When AlIn2Sb3(11-20) (P3m1) (slab thickness = 9.1 Å) is calculated with DFT-LDA, the VBM depth below vacuum is 4.76 eV.
When Ge2SnSiO8 (Pm) is calculated with DFT (PBEsol), the calculated energy gap is 1.73 eV.
When P substituting for C in 3C-SiC (F-43m) (1 in 16) is calculated with DFT (PBEsol), the a-axis length is 4.409 Å, the average of the 4 shortest interatomic distances from the doping site is 2.182 Å and the ΔV/V (per-atom volumes) is 3.456 %.
We ran rev-vdW-DF2 on a sheet of alpha-SnO (P4/nmm) (2 layers) and found that its VBM depth below vacuum is 4.77 eV. Experimentally, SnO (P4/nmm) has an ionisation energy of 4.65 eV (film, p-type, measured in air, photoelectron spectroscopy in air).
When indium orthoniobate(001) (P2/c) (slab thickness = 10.4 Å) is calculated with HSE06@PBE, the calculated lowest direct bandgap is 4.314 eV.
When the neutral tungsten vacancy (VW) in WTaC2 (P-6m2) (32-atom simulation cell) is calculated with DFT (PBEsol) (remark: doubtful), the near-Fermi-level density of states (DOS, window half-width ≈ 0.4 eV) is 0.358 states/eV per atom.
When BiGaSr5BaO2 (P4/mmm) is calculated with SevenNet-l3i5 (machine-learned potential), the formation energy from the elements is -1.42 eV atom⁻¹.
We ran DFT-LDA on the (11-20) surface of InF3 (R-3c) (10.8 Å film) and found that its VBM depth below vacuum is 9.75 eV.
When neutral antisite aluminum on the gallium sublattice (AlGa) in Al5GaN6 (P3m1) (vs. pure elements, 48 atoms/cell) is calculated with DFT (PBEsol), the ΔE_f is -1.80 eV.
We ran PET-OMAD-S (machine-learned potential) on Sc2InGaAl2N6 (C2) and found that its formation energy from the elements is -1.06 eV atom⁻¹.
We ran DFT (PBEsol) on antimony tritelluride(100) (Immm) (slab thickness = 4.3 Å) and found that its E_surf is 0.29 J/m^2.
We ran DFT-LDA on gallium at the magnesium position (GaMg) (4-fold site) in AlMg2N2I (I-4m2) (site fraction 1/10) (remark: doubtful: it includes the strain energy of another functional's geometry) and found that its substitution energy E_sub is 2.23 eV.
When the (110) surface of zinc-blende HfC (F-43m) (3.5 Å film) is calculated with DFT (PBEsol), the EA is 3.19 eV.
When C11b tungsten silicide(001) (slab thickness = 15.7 Å) is calculated with SCAN, the near-Fermi-level density of states (DOS, window half-width ≈ 0.2 eV) is 0.230 states/eV per atom.
When ZnCd2S2Se(100) (I-4m2) (slab thickness = 8.1 Å) is calculated with DFT (r2SCAN), the VBM depth below vacuum is 5.97 eV.
When perovskite yttrium orthochromite(001) (slab thickness = 7.8 Å) is calculated with DFT (PBEsol) (remark: not the ground state), the calculated energy gap is 0.30 eV.